HSE06 on r2SCAN geometries gives a Ga atom (bonded to 4 O; 3.30 Å from the defect) (the lower in coupling of 2 such) at an O vacancy (charge 0; the missing O was bonded to 1 Ga and 3 Zn; nearest metals Zn at 1.5 Å, Ga at 1.7 Å, Zn at 1.8 Å, Zn at 2.5 Å and Ga at 3.3 Å) in a-Ga-Zn-O (cation ratio Ga:Zn = 1:1) (remark: such values missed their lab check; a learned potential made the glass) a nuclear quadrupole coupling constant C_Q of ⁷¹Ga of -20.9 MHz. HSE06 on r2SCAN geometries gives a Ga atom (bonded to 4 O at 1.83 to 1.93 Å) in amorphous In-Ga-Zn oxide (In:Ga:Zn = 2:2:1) (defect-free, quenched sample 2) (remark: such values missed their lab check; a learned potential made the glass) a nuclear quadrupole coupling constant C_Q of ⁷¹Ga of 17.8 MHz. r²SCAN gives a Ga atom (bonded to 4 O; 2.55 Å from the defect) at interstitial H (charge -1; as H on metal; nearest metals Ga at 1.6 Å, Ga at 1.8 Å, Ga at 2.6 Å, Zn at 2.7 Å and Zn at 3.4 Å) in low-density amorphous InGaZnO4 (5.24 g/cm³) (remark: such values missed their lab check; a learned potential made the glass; usually not the lowest form at this charge; the sign means little, as η is near 1) a nuclear quadrupole coupling constant C_Q of ⁷¹Ga of 6.1 MHz and an asymmetry parameter η of the electric field gradient tensor of 0.92. LAK on r2SCAN geometries predicts that a Ga atom (bonded to 4 O; 3.60 Å from the defect) at an O vacancy (charge 0; the missing O was bonded to 3 Ga; nearest metals Ga at 1.5 Å, Ga at 1.6 Å, Ga at 2.5 Å, Ga at 3.3 Å and Ga at 3.3 Å) in amorphous Ga2O3 (remark: such values missed their lab check; a learned potential made the glass) has a nuclear quadrupole coupling constant C_Q of ⁷¹Ga of -21.7 MHz. r2SCAN with semicore states gives a Ga atom (bonded to 4 O at 1.83 to 1.92 Å) in amorphous In-Ga-Zn oxide (In:Ga:Zn = 1:4:1) (defect-free, quenched sample 2) (remark: such values missed their lab check; a learned potential made the glass; the sign means little, as η is near 1) a nuclear quadrupole coupling constant C_Q of ⁷¹Ga of -22.5 MHz. LAK on r2SCAN geometries predicts that a Ga atom (bonded to 4 O at 1.81 to 1.89 Å) (the higher in coupling of 2 such) in a-InGaZnO (In:Ga:Zn = 1:3:2) (pristine structure from quench run 4) (remark: such values missed their lab check; a learned potential made the glass) has a nuclear quadrupole coupling constant C_Q of ⁷¹Ga of 19.2 MHz. LAK on r2SCAN geometries predicts that a Ga atom (bonded to 5 O at 1.85 to 2.31 Å) in amorphous In-Ga-Zn oxide (In:Ga:Zn = 4:2:3) (defect-free, quenched sample 6) (remark: such values missed their lab check; a learned potential made the glass) has a nuclear quadrupole coupling constant C_Q of ⁷¹Ga of 17.0 MHz. LAK on r2SCAN geometries predicts that a Ga atom (bonded to 5 O at 1.86 to 1.97 Å) in a-Ga-Zn-O (cation ratio Ga:Zn = 2:1) (pristine structure from quench run 2) (remark: such values missed their lab check; a learned potential made the glass) has a nuclear quadrupole coupling constant C_Q of ⁷¹Ga of 15.2 MHz. HSE06 on r2SCAN geometries predicts that a Ga atom (with a share of the trapped electrons; neighbours O at 1.88, 1.92 and 2.02 Å; nearest metal Ga at 2.48 Å; 2.39 Å from the defect) at interstitial H (charge -1; as a hydroxyl; nearest metals Ga at 2.4 Å, Ga at 2.4 Å, In at 2.5 Å, In at 2.6 Å and Ga at 3.0 Å) in a-In-Ga-O (cation ratio In:Ga = 1:5) (remark: such values missed their lab check; a learned potential made the glass; metals trap two of the electrons, and in HSE06 such forms are almost never as stable as charge +1) has a nuclear quadrupole coupling constant C_Q of ⁷¹Ga of -24.9 MHz and an asymmetry parameter η of the electric field gradient tensor of 0.85. LAK on r2SCAN geometries gives a Ga atom (bonded to 4 O at 1.78 to 1.91 Å) in a-InGaZnO (In:Ga:Zn = 1:3:6) (pristine structure from quench run 2) (remark: such values missed their lab check; a learned potential made the glass) a nuclear quadrupole coupling constant C_Q of ⁷¹Ga of 18.0 MHz. HSE06 on r2SCAN geometries gives a Ga atom (bonded to 5 O; to 4 O without the defect; 3.80 Å from the defect) at interstitial H (charge -1; as a hydroxyl; nearest metals In at 2.4 Å, In at 2.5 Å, Ga at 2.8 Å, In at 2.9 Å and In at 3.0 Å) in a-In-Ga-O (cation ratio In:Ga = 1:1) (remark: such values missed their lab check; a learned potential made the glass; it may ionize in a larger cell; metals trap two of the electrons, and in HSE06 such forms are almost never as stable as charge +1; includes a lasting rearrangement of the glass) a nuclear quadrupole coupling constant C_Q of ⁷¹Ga of 21.3 MHz. LAK on r2SCAN geometries gives a Ga atom (bonded to 4 O at 1.83 to 1.96 Å) in a-InGaZnO (In:Ga:Zn = 3:2:1) (pristine structure from quench run 1) (remark: such values missed their lab check; a learned potential made the glass) a nuclear quadrupole coupling constant C_Q of ⁷¹Ga of -24.6 MHz. r²SCAN gives a Ga atom (bonded to 4 O at 1.82 to 1.87 Å) (the lower in coupling of 2 such) in amorphous In-Ga-Zn oxide (In:Ga:Zn = 1:2:1) (defect-free, quenched sample 4) (remark: such values missed their lab check; a learned potential made the glass) a nuclear quadrupole coupling constant C_Q of ⁷¹Ga of -17.4 MHz and an asymmetry parameter η of the electric field gradient tensor of 0.35. r2SCAN with semicore states predicts that a Ga atom (bonded to 4 O at 1.82 to 1.92 Å) in a-InGaZnO (In:Ga:Zn = 4:1:1) (pristine structure from quench run 3) (remark: such values missed their lab check; a learned potential made the glass) has a nuclear quadrupole coupling constant C_Q of ⁷¹Ga of -15.2 MHz. r2SCAN with semicore states predicts that a Ga atom (bonded to 4 O at 1.80 to 1.92 Å) in a-In-Ga-O (cation ratio In:Ga = 1:2) (pristine structure from quench run 2) (remark: such values missed their lab check; a learned potential made the glass) has a nuclear quadrupole coupling constant C_Q of ⁷¹Ga of -20.6 MHz. HSE06 on r2SCAN geometries predicts that a Ga atom (neighbours O at 1.85, 1.86 and 1.87 Å; H at 1.67 Å; nearest metal Zn at 3.08 Å; 1.67 Å from the defect) at an O vacancy holding one H (charge -1; as H on metal; the missing O was bonded to 2 Ga and 1 Zn; nearest metals Zn at 1.7 Å, Ga at 1.8 Å, Ga at 2.6 Å, Zn at 2.9 Å and In at 3.2 Å) in a-InGaZnO (In:Ga:Zn = 2:1:2) (remark: such values missed their lab check; a learned potential made the glass; it may ionize in a larger cell; metals trap two of the electrons, and in HSE06 such forms are almost never as stable as charge +1; includes a lasting rearrangement of the glass) has a nuclear quadrupole coupling constant C_Q of ⁷¹Ga of 26.8 MHz and an asymmetry parameter η of the electric field gradient tensor of 0.60. r2SCAN with semicore states predicts that a Ga atom (bonded to 4 O at 1.81 to 1.90 Å) (the higher in coupling of 2 such) in a-In-Ga-O (cation ratio In:Ga = 3:1) (pristine structure from quench run 2) (remark: such values missed their lab check; a learned potential made the glass) has a nuclear quadrupole coupling constant C_Q of ⁷¹Ga of 16.9 MHz.